Simulation summary

rev-vdW-DF2 gives C2H4* → 2 CH2* on Mo(111) a r‡(C–C), breaking bond of 2.16 Å, an absolute value of the transition-state imaginary frequency, frozen slab of 384 cm-1, a net QTAIM charge on the adsorbate in the transition state of -1.15 e and a ZPE correction to Ea,fwd of -0.12 eV.

HSE06 ΔSCF on r²SCAN geometries predicts that the carbon–nitrogen complex (C_Si–N_C) in 4H-SiC (4H polytype, charge +1, on the Si site with 4 C at 1.88 to 1.89 Å and the C site with 4 Si at 1.88 to 1.90 Å, atom: Si with 1 N at 1.78 Å and 3 C at 1.87 to 1.89 Å, 1.8 Å from the defect) (remark: such values missed their lab check; the frozen core may make Si's shifts 10 to 20% too large) has a Si 2p core-level shift relative to the same site in the perfect crystal of 0.63 eV and a Si 2p XPS chemical shift vs. the mean of all silicon sites in the defect-free crystal of 0.62 eV.